At the HSE06 on r2SCAN geometries level, an H atom (neighbours In at 1.90 Å (which has 5 O), In at 1.92 Å (5 O); nearest O at 2.67 and 2.75 Å) at interstitial H (charge -1; as H on metal; nearest metals In at 1.9 Å, In at 1.9 Å, Ga at 3.2 Å, Ga at 3.2 Å and Zn at 3.3 Å) in low-density non-crystalline InGaZnO4 (mass density 4.75 g/cm³) (remark: such values missed their lab check, which had only other elements; a learned potential made the glass; usually not the lowest form at this charge; includes a lasting rearrangement of the glass) shows a ²H quadrupole coupling constant C_Q of 0.060 MHz and an asymmetry parameter η of the electric field gradient tensor of 0.21.
At the LAK on r2SCAN geometries level, an H atom (neighbours Ga at 1.73 Å (which has 4 O), In at 1.97 Å (5 O); nearest O at 2.65 and 2.66 Å) at an O vacancy holding one H (charge +1; as H on metal; the missing O was bonded to 2 In and 1 Ga; nearest metals Ga at 1.7 Å, In at 2.2 Å, In at 2.3 Å, Zn at 2.7 Å and Zn at 3.5 Å) in amorphous oxide with a metal composition of In:Ga:Zn = 4:2:3 (remark: such values missed their lab check, which had only other elements; a learned potential made the glass) shows a ²H quadrupole coupling constant C_Q of 0.057 MHz and an asymmetry parameter η of the electric field gradient tensor of 0.33.
At the HSE06 on r2SCAN geometries level, an H atom (neighbours Zn at 1.85 Å (which has 4 O), In at 2.07 Å (5 O), In at 2.24 Å (5 O); nearest O at 2.85 and 2.85 Å) at an O vacancy holding two H (charge +2; as one H on metal and a hydroxyl; the missing O was bonded to 2 In and 2 Zn; nearest metals Zn at 1.9 Å, In at 2.2 Å, In at 2.2 Å, Zn at 2.6 Å and Zn at 3.5 Å) in amorphous oxide with a metal composition of In:Ga:Zn = 2:1:1 (remark: such values missed their lab check, which had only other elements; a learned potential made the glass) shows a ²H quadrupole coupling constant C_Q of 0.030 MHz and an asymmetry parameter η of the electric field gradient tensor of 0.80.
At the HSE06 on r2SCAN geometries level, an H atom (of a hydroxyl; nearest O at 0.969 and 2.40 Å; its O has Zn at 2.08 Å (which has 5 O), Zn at 2.10 Å (4 O), In at 2.35 Å (3 O)) at interstitial H (charge -1; as a hydroxyl; nearest metals Zn at 2.3 Å, Zn at 2.5 Å, Zn at 2.6 Å, In at 2.9 Å and Zn at 2.9 Å) in amorphous oxide with a metal composition of In:Ga:Zn = 1:1:2 (remark: such values missed their lab check, which had only other elements; a learned potential made the glass; it may ionize in a larger cell; metals trap two of the electrons, and in HSE06 such forms are almost never as stable as charge +1; includes a lasting rearrangement of the glass) shows a ²H quadrupole coupling constant C_Q of 0.296 MHz and an asymmetry parameter η of the electric field gradient tensor of 0.03.
According to DFT (r2SCAN), an H atom (of a hydroxyl; nearest O at 1.003 and 1.73 Å; its O has Zn at 2.03 Å (which has 4 O), Zn at 2.05 Å (4 O), Zn at 2.10 Å (4 O)) at interstitial H (charge -1; as a hydroxyl; nearest metals Zn at 2.5 Å, Zn at 2.5 Å, Zn at 2.5 Å, Zn at 2.6 Å and Zn at 3.1 Å) in amorphous oxide with a metal composition of In:Ga:Zn = 1:1:4 (remark: such values missed their lab check, which had only other elements; a learned potential made the glass; metals trap two of the electrons, and in HSE06 such forms are almost never as stable as charge +1) has a ²H quadrupole coupling constant C_Q of 0.187 MHz and an asymmetry parameter η of the electric field gradient tensor of 0.03.
According to DFT (r2SCAN), an H atom (of a hydroxyl; nearest O at 0.973 and 2.39 Å; its O has Zn at 1.99 Å (which has 4 O), In at 2.16 Å (6 O), Ga at 2.30 Å (5 O)) at interstitial H (charge +1; as a hydroxyl; nearest metals Zn at 2.5 Å, In at 2.7 Å, Ga at 2.8 Å, Ga at 3.0 Å and In at 3.1 Å) in amorphous oxide with a metal composition of In:Ga:Zn = 3:1:2 (remark: such values missed their lab check, which had only other elements; a learned potential made the glass; the structure isn't a minimum in HSE06) has a ²H quadrupole coupling constant C_Q of 0.276 MHz and an asymmetry parameter η of the electric field gradient tensor of 0.03.
At the HSE06 on r2SCAN geometries level, an H atom (of a hydroxyl; nearest O at 0.988 and 1.82 Å; its O has Ga at 1.89 Å (which has 3 O), Ga at 1.95 Å (4 O)) at an O vacancy holding two H (charge +2; as one H on metal and a hydroxyl; the missing O was bonded to 1 Ga and 3 Zn; nearest metals Ga at 1.7 Å, Zn at 2.0 Å, Zn at 2.1 Å, Zn at 2.4 Å and Ga at 3.3 Å) in amorphous In-Ga-Zn oxide (In:Ga:Zn = 1:3:6) (remark: such values missed their lab check, which had only other elements; a learned potential made the glass; includes a lasting rearrangement of the glass) shows a ²H quadrupole coupling constant C_Q of 0.229 MHz and an asymmetry parameter η of the electric field gradient tensor of 0.11.
At the DFT (r2SCAN) level, an H atom (of a hydroxyl; nearest O at 0.969 and 2.81 Å; its O has Ga at 1.94 Å (which has 5 O), Zn at 2.00 Å (4 O)) at interstitial H (charge -1; as a hydroxyl; nearest metals Ga at 2.4 Å, Zn at 2.5 Å, In at 3.1 Å, Ga at 3.4 Å and Zn at 3.7 Å) in amorphous In-Ga-Zn oxide (In:Ga:Zn = 1:3:2) (remark: such values missed their lab check, which had only other elements; a learned potential made the glass; it may ionize in a larger cell; metals trap two of the electrons, and in HSE06 such forms are almost never as stable as charge +1) shows a ²H quadrupole coupling constant C_Q of 0.294 MHz and an asymmetry parameter η of the electric field gradient tensor of 0.08.
According to HSE06 on r2SCAN geometries, an H atom (of a hydroxyl; nearest O at 1.012 and 1.64 Å; its O has In at 2.14 Å (which has 5 O), Zn at 2.46 Å (5 O), In at 2.48 Å (6 O), In at 2.52 Å (6 O)) at interstitial H (charge -1; as a hydroxyl; nearest metals In at 2.6 Å, In at 2.7 Å, In at 2.8 Å, In at 2.9 Å and In at 2.9 Å) in amorphous oxide of In and Zn in the atomic ratio 5:1 (remark: such values missed their lab check, which had only other elements; a learned potential made the glass; it may ionize in a larger cell; metals trap two of the electrons, and in HSE06 such forms are almost never as stable as charge +1; includes a lasting rearrangement of the glass) has a ²H quadrupole coupling constant C_Q of 0.168 MHz and an asymmetry parameter η of the electric field gradient tensor of 0.07.
At the DFT (r2SCAN) level, an H atom (of a hydroxyl; nearest O at 0.991 and 1.72 Å; its O has Ga at 1.96 Å (which has 5 O), In at 2.25 Å (6 O), In at 2.43 Å (5 O)) at interstitial H (charge -1; as a hydroxyl; nearest metals Ga at 2.3 Å, In at 2.4 Å, In at 2.6 Å, Zn at 2.7 Å and In at 2.9 Å) in amorphous oxide with a metal composition of In:Ga:Zn = 2:1:2 (remark: such values missed their lab check, which had only other elements; a learned potential made the glass; metals trap two of the electrons, and in HSE06 such forms are almost never as stable as charge +1) shows a ²H quadrupole coupling constant C_Q of 0.211 MHz and an asymmetry parameter η of the electric field gradient tensor of 0.11.
At the HSE06 on r2SCAN geometries level, an H atom (of a hydroxyl; nearest O at 1.028 and 1.52 Å; its O has Ga at 1.85 Å (which has 4 O), Ga at 1.88 Å (4 O)) at interstitial H (charge +1; as a hydroxyl; nearest metals Ga at 2.4 Å, Ga at 2.5 Å, Ga at 2.5 Å, Zn at 2.6 Å and Zn at 2.7 Å) in amorphous oxide of Ga and Zn in the atomic ratio 1:1 (remark: such values missed their lab check, which had only other elements; a learned potential made the glass) shows a ²H quadrupole coupling constant C_Q of 0.136 MHz and an asymmetry parameter η of the electric field gradient tensor of 0.17.
According to LAK on r2SCAN geometries, an H atom (neighbours Ga at 1.57 Å (which has 3 O); nearest O at 2.44 and 2.56 Å) at an O vacancy holding one H (charge +1; as H on metal; the missing O was bonded to 4 Ga; nearest metals Ga at 1.8 Å, Ga at 2.1 Å, Ga at 2.2 Å, Ga at 2.3 Å and Ga at 3.4 Å) in Ga2O3 in the amorphous state (remark: such values missed their lab check, which had only other elements; a learned potential made the glass) has a ²H quadrupole coupling constant C_Q of 0.082 MHz and an asymmetry parameter η of the electric field gradient tensor of 0.08.